First-principles data

Within r2SCAN+D3(BJ), a S dopant on a Br site in PtRb₂Br₂I₄ in I4/mmm (sublattice concentration 1/8) is found to have a net spin moment of the cell of 1 μB and a largest spin moment on one atom of 0.544 μB.
Ni4AgCu4Sn3 in Cm was studied in DFT-r2SCAN, where its density of states within about 0.4 eV of the Fermi level equals 0.473 states/eV per atom.
Within DFT-HSE06, SnIn₅Se₆ in Cm (dopants on mutually distant sites) (remark: doubtful: it includes the strain energy of another functional's geometry) is found to have an interaction energy of the pair (negative for attraction) of 0.712 eV.
The (101̄0) surface of Mo₃V₂Nb₄ in P3̄m1 (film thickness 11.6 Å) was studied in HISS, where its work function equals 3.93 eV.
A neutral Si-on-Nb antisite in NiNbSi₂ in P4/nmm (simulation box of 32 atoms) was studied in DFT-PBEsol, where its density of states within about 0.4 eV of the Fermi level equals 0.568 states/eV per atom, its spin polarisation near the Fermi level equals -2.67 % and its largest spin moment on one atom equals 0.111 μB.
Within DFT-PBEsol, a Pt dopant on a Cu site in Sn₃CuAu₂ in P2₁/m (sublattice concentration 1/4) is found to have a density of states within about 0.4 eV of the Fermi level of 0.350 states/eV per atom.
Within r2SCAN+D3(BJ), LuClBr2 in C2/m is found to have a volume of 32.0 Å³/atom.
Zn2Cd2SSeTe2 in Amm2 was studied in SevenNet-l3i5 (machine-learned potential), where its volume equals 28.6 Å³/atom.
Within DFT-PBEsol, a Cd dopant on a Hg site in HgCuAgGeSe₄ in I4̄ (sublattice concentration 1/4) is found to have a substitution energy of -0.66 eV.
A neutral In-on-Sb antisite (site 1 of 2) in In4GaAs2Sb3 in I-4m2 (30-atom cell, from the pure elements) was studied in DFT (LDA) (remark: doubtful: it includes the strain energy of another functional's geometry), where its defect formation energy equals 1.30 eV.
An Y dopant on a Tb site in CoTbC in P4₂/mmc (doped with 25% yttrium) was studied in PBEsol+DMFT, where its largest lasting moment of a d shell in the paramagnet equals 0.574 μB and its largest instantaneous moment of a d shell equals 1.518 μB.
Within DFT-r2SCAN, PuH3 in P63/mmc is found to have a density of states within about 0.4 eV of the Fermi level of 0.286 states/eV per atom, a spin polarisation near the Fermi level of 97.09 % and a largest spin moment on one atom of 4.136 μB.
An Os dopant on a Fe site (next to 8 Al) in Al₃GaFe₄ in Pmmm (sublattice concentration 1/16) was studied in DFT-r2SCAN (remark: doubtful), where its density of states within about 0.4 eV of the Fermi level equals 0.734 states/eV per atom, its spin polarisation near the Fermi level equals -42.93 %, its net spin moment of the cell equals 12.96 μB and its largest spin moment on one atom equals 2.042 μB.
Within DFT-r2SCAN, Ni₃HfGe₂ in P6₃/mmc is found to have a density of states within about 0.4 eV of the Fermi level of 0.550 states/eV per atom.
W₃Ti in Immm was studied in MS-B86bl, where its density of states within about 0.2 eV of the Fermi level equals 0.726 states/eV per atom and its mean Fermi velocity equals 4.502 10⁵ m/s.
Ru₄TiTa₃ in Im3̄m was studied in DFT-PBEsol, where its density of states within about 0.4 eV of the Fermi level equals 1.245 states/eV per atom.